| Crystal | Symmetry | Case | Method | Remark | Result | experiment |
|---|---|---|---|---|---|---|
| MoAs$_{2}$ | P$\bar{6}$m2, No. 187 | - | BEEF-vdW | - | lowest zone-centre optic mode frequency (negative when imaginary) 167.5 cm^-1 | - |
| tetragonal ZrO$_{2}$ | - | - | HSE12 | - | calculated min. direct gap 6.307 eV | ZrO2 (tetragonal, P42/nmc): smallest direct gap = 5.87 eV (film, nanostructure, 5 nm layers in Al2O3 nanolaminate, Al2O3 absorption subtracted, optical transmission and reflection) |
| PdAuIn$_{2}$ | P$\bar{3}$m1, No. 164 | -3% isotropic strain within the (0001) plane | HSE | - | mean atomic volume 21 Å³/atom | - |
| inverse Heusler Fe$_{2}$CoSi | - | - | HSE | doubtful: the run may have ended in a false, metastable or unconverged electronic or spin state; without LO-TO splitting | highest-frequency Γ mode without LO–TO splitting 319 cm^-1 | - |
| AlZn$_{3}$ | R$\bar{3}$m, No. 166 | -3% isotropic strain within the (0001) plane | GGA-PBEsol | doubtful: the k-mesh, or the interpolation on it, may be too coarse | strain energy 3.104 meV per atom; mean in-plane normal stress in the tension-positive convention -0.960 GPa | - |
| ZrPtZn | P$\bar{6}$2m, No. 189 | - | HSEsol | - | mean atomic volume 17 Å³/atom | - |
| ordered In$_{0.5}$Al$_{1.5}$NAs | P3m1, No. 156 | - | MACE-MPA-0 (machine-learned potential) | - | lowest zone-centre optic mode frequency (negative when imaginary) 58.42 cm^-1 | - |
| Zr2Ta2SiGe | Cmcm | - | r²SCAN | - | mean atomic volume 18 Å³/atom | - |
| AlAsO$_{4}$ | F$\bar{4}$3m, No. 216 | - | B1WC | - | calculated band gap 5.9 eV | - |
| Ti2SSeTe2 | P3m1 | - | rVV10 | without LO-TO splitting | highest-frequency Γ mode without LO–TO splitting 320 cm^-1 | - |
| Cu$_{2}$GaScTe$_{4}$ | I$\bar{4}$, No. 82 | - | GW (G₀W₀@r2SCAN) | - | calculated band gap 1.3 eV | - |
| SnSiC | P$\bar{3}$m1, No. 164 | +1.5% uniaxial strain parallel to [1$\bar{1}$00] | rVV10 | - | average DOS within approximately ±0.2 eV of the Fermi level 0.106 states/eV per atom | - |